Q: What does PET-OMat-S+D3(BJ) (machine-learned potential) give for ordered Cd0.5Hg0.5Te (space group P3m1) (ε_biax = +2% in the (0001) plane)?
A: The strain energy per atom is 6.384 meV/atom and the direction-averaged in-plane stress σ_ip (positive for tension) is 1.389 GPa.